First-principles data

* InP (F-43m) with Y on 6.25% of the In sites (1.2×10²¹ cm⁻³), periodic array of neutral dopants, at the undoped r2SCAN+rVV10 lattice, no spin-orbit coupling: TASK on r²SCAN geometries (remark: not checked against measurements) mean energy of the lowest Y d level in the conduction band above the valence band edge 3.09 eV, onset of the lowest Y d-derived states in the conduction band above the valence band maximum 2.70 eV, E_top of the lowest Y d level in the CB above Ev 3.44 eV, fractional occupation of the lowest Y d level in the CB 0.0 %, PDOS weight on Y of the lowest Y-d conduction-band level 35 %
* pristine (110) face of NiAl, ordered monolayer of the phosphonic acid C6H7O3P (R-PO(OH)2 → RPO3H* + ½ H2, R = phenyl): BEEF-vdW on rev-vdW-DF2 geometries (remark: this kind of calculation missed its lab check) grafting density σ with the lower energy per molecule (tested at 3.46 and 4.33) 3.46 molecules/nm²
* gaseous WF5(NH2), name: amidopentafluorotungsten: binary-encounter-Bethe (BEB) theory on G0W0 levels//ωB97X-D3(BJ) (remark: not checked against measurements) total ionisation cross section σ_ion for 12 eV electrons 0.0122 Å², total ionisation cross section σ_ion for 15 eV electrons 0.247 Å², total ionisation cross section σ_ion for 20 eV electrons 2.03 Å², total ionisation cross section σ_ion for 30 eV electrons 5.87 Å², total ionisation cross section σ_ion for 50 eV electrons 9.93 Å², total ionisation cross section σ_ion for 70 eV electrons 11.6 Å²
* lone Si ad-atom on Pd(111): transition-state theory on PBEsol (remark: the same calculation in r2SCAN+rVV10 missed its lab check on barriers) k_hop per path along the easiest direction (T = 25 °C) 2.9e+08 s⁻¹, k_hop per path along the easiest direction (T = 100 °C) 2.1e+09 s⁻¹, k_hop per path along the easiest direction (T = 250 °C) 2e+10 s⁻¹, k_hop per path along the easiest direction (T = 400 °C) 6.9e+10 s⁻¹
* SiO2/4H-SiC (polar faces), C atom (bonded to 1 H at 1.08 Å and 3 Si at 1.86 to 1.87 Å; bonded to the added H; 3.9 Å into the 4H-SiC from the interface at the Si face (0001) of 4H-SiC) at a Si vacancy with added 3 H (charge 0; spin moment 1 μB; 3.1 Å into the 4H-SiC from the interface at the Si face (0001) of 4H-SiC) in a stack: HSE06 ΔSCF (remark: atoms' shifts narrowly missed their lab check; one small model of the interface; the mean of any spin-split line) change in the same atom's C 1s binding energy on introducing the defect 0.01 eV
* gas-phase oxygen transfer Rh(acac) + N2O → RhO(acac) + N2, acac: acetylacetonate: transition-state theory with Eckart tunneling on r²SCAN-D4//ωB97X-D3(BJ) (remark: the same calculation in ωB97M-V missed its lab check on rates; a ground state's spin is unsure; a lower saddle may exist; a far lower saddle may exist) log10 of the high-pressure-limit rate constant (cm³ molecule⁻¹ s⁻¹) at 100 °C -9.8, log10 of the high-pressure-limit rate constant (cm³ molecule⁻¹ s⁻¹) at 200 °C -10.5, log10 of the high-pressure-limit rate constant (cm³ molecule⁻¹ s⁻¹) at 300 °C -11.0, log10 of the high-pressure-limit rate constant (cm³ molecule⁻¹ s⁻¹) at 400 °C -11.4
* aqueous conversion of [Co(C3H3O4)(H2O)5]²⁺ (octahedral, singlet, ligand bound by 1 carboxyl O, protonated at carboxyl O) to [Co(C3H3O4)(H2O)4]²⁺ (octahedral, singlet, ligand bound by 2 carboxyl O, protonated at carboxyl O), balanced by liquid water; ligand, in any protonation state: malonate: ωB97M-V/SMD//B3LYP-D4 with no outer waters (remark: not checked against measurements) change in standard Gibbs free energy at 25 °C 1.0 kJ/mol
* pristine Rh(111), O atom (in CO; bonded to C; O-C 1.18 Å) of reacted Cr(CO)6 (split into C4CrO4 (on Rh) and 2 × CO (on Rh)), coverage 1.01 per nm²: PBEsol ΔSCF on r²SCAN+rVV10 geometries (remark: its lab check passed, but had no case like this; other products may be lower) binding energy of the O 1s photoemission line (zero at the Fermi level, calibrated using one measured line) 530.46 eV